First-principles data

When the hafnium titanium nitride Hf4Ti3N7 [No. 160] is calculated with PBEsol+DMFT, the long-time d-shell moment in the paramagnet (maximum over sites) is 0.126 μB and the maximum short-time (τ = 0) d-shell moment is 1.456 μB.
When a neutral Ru vacancy defect (next to 6 Ru, 6 Sc and 2 Ti) in intermetallic Sc5TiRu6 [No. 65] (supercell of 36 atoms) is calculated with HSE06, the N(E) within ~0.4 eV of E_F is 0.479 states/eV per atom.